{"formula": "fluorinated monoclinic HfO2(001), with 7.6 bridging F per nm²", "case": "surface Hf atom (bonded to 4 O and 2 F, and to F of the adsorbate; 1.0 Å below the adsorbate-free surface's top heavy atom) beside reacted MoF6 (split into F5Mo (on Hf and O) and F (on Hf)), coverage 0.95 per nm²", "xc": "r²SCAN ΔSCF on r²SCAN+rVV10 geometries", "remark": "its lab check passed, but had no case like this; one of several forms of this termination; the surface is metastable, as it has a lower form; other products may be lower; less sure for a transition metal in a compound", "core-level Hf 4f7/2 binding-energy shift (relative to the substrate's own line) [eV]": 0.16, "initial-state part of the Hf 4f7/2 shift (relative to the substrate's own line) [eV]": -0.15, "final-state (screening) part of the Hf 4f7/2 shift (relative to the substrate's own line) [eV]": 0.31}